Cl/1H-MoS2 (one Cl atom, pristine free-standing monolayer) by r2SCAN+rVV10 (remark: bonds of the sheet break open; new bonds form within the sheet; the atom probably desorbs more easily than it passes) → ZPE correction to the penetration barrier, from the adsorbed state 0.02 eV